wurtzite AlN in P63mc, Hf on Al's site next to a vacancy of N, charge -1, spin 1/2, about C1 symmetry, nucleus: Al with 3 N at 1.93 to 1.95 Å, 2.83 Å from the atom with the most spin; PBEsol on HSE06 geometries (remark: the isotropic part lacks core polarization); a_iso(²⁷Al) 226 MHz; b(²⁷Al) = (A∥ − A_iso)/2 14.4 MHz
alpha-Al2O3 in R-3c, Rh on Al's site, charge -2, spin 1, about C3 symmetry, nucleus: Al with 6 O at 1.91 to 1.93 Å, 2.66 Å from the atom with the most spin; r²SCAN on HSE06 geometries (remark: the isotropic part lacks core polarization); a_iso(²⁷Al) -2.83 MHz; b(²⁷Al) = (A∥ − A_iso)/2 0.78 MHz